compound & symmetry & case & theory & remark & total magnetization of the cell [Bohr magnetons] & maximum spin magnetic moment on a single atom [Bohr magnetons] \\
\hline
Cs$_2$MoF$_5$ & P4/mmm & neutral Cs self-interstitial ($\mathrm{Cs_{i}}$), periodic cell with 32 atoms & Hartree-Fock & doubtful & 0.000 & 2.731 \\